{"formula": "gaseous PtCl4", "case": "name: platinum tetrachloride", "xc": "ωB97M-V//ωB97X-D3(BJ)", "Cl 3p contribution to the orbital from which the electron is removed in vertical ionisation [%]": 84, "Pt 5d contribution to the orbital from which the electron is removed in vertical ionisation [%]": 16, "r.m.s. radius of the orbital that loses an electron on vertical ionisation [angstrom]": 2.3}